First-principles data

When wolframite InTaO4 is calculated with HSE06, the calculated largest energy gap near the Fermi level is 5.340 eV and the calculated electronic gap between occupied and empty levels is 5.340 eV. We ran PBEsol on Sr2CaNi9 [#160] and found that its atomic volume is 14.6 Å³/atom. When a neutral In vacancy (site 1 of 3) in In3Al3P4As2 [#156] (36-atom host supercell) is calculated with LDA (remark: doubtful), the calculated largest energy gap near the Fermi level is 0.662 eV. When the (001) surface of BeP2 [C2/c] (7.5 Å film) is calculated with PET-OMAD-S (machine-learned potential), the surface energy γ is 1.41 J/m². We ran r2SCAN on AlInN2 [#8] and found that its unit-cell parameter a is 5.743 angstrom, its unit-cell edge length b is 3.316 angstrom, its unit-cell edge length c is 10.87 angstrom, its density ρ is 5.447 g/cc, its average nearest-neighbor distance is 1.970 angstrom and its average distance between In and its 4 nearest neighbours is 2.115 angstrom. We ran LDA on a CoAl12(001) slab [#204] (7.4 Å slab) (remark: doubtful: the k-mesh, or the interpolation on it, may be too coarse) and found that its DOS near E_F (about ±0.2 eV) is 0.503 states/eV per atom. When Fe substituting for Ni in NiB2SiO6 [R-3] (1 in 7) is calculated with GAM (remark: doubtful: it includes the strain energy of another functional's geometry), the energy of substitution is -0.82 eV. We ran BLYP on Ca2AgAu3Ge2S8 [#3] (remark: doubtful: it includes the strain energy of another functional's geometry) and found that its excess enthalpy over a mechanical mixture of I222 CaAg2GeS4 and I222 CaAu2GeS4 is 3.280 meV atom⁻¹. When a Mg4Cu5Zn(110) slab [#123] (4.4 Å slab) is calculated with vdW-DF2, the work function φ is 3.16 eV. We ran optB88-vdW+SOC on an Al-for-Ni substitution (6-fold site) in ScNi5 [#191] (10% Al-doped) and found that its DOS near E_F (about ±0.4 eV) is 1.029 states/eV per atom and its largest atomic spin magnetic moment is 0.035 μB. When Ba2AlBiO6 [Fm-3m] is calculated with SG4, the K_0 is 140 GPa. We ran HSE06 on neutral Co on the Ca site in CaLaCo4 [#216] (24-atom host supercell) (remark: doubtful: the run may have ended in a false, metastable or unconverged electronic or spin state) and found that its DOS near E_F (about ±0.4 eV) is 0.394 states/eV per atom, its near-E_F spin polarization is -25.03 %, its net magnetic moment of the simulation cell (spin only) is 23.57 μB and its largest atomic spin magnetic moment is 1.817 μB.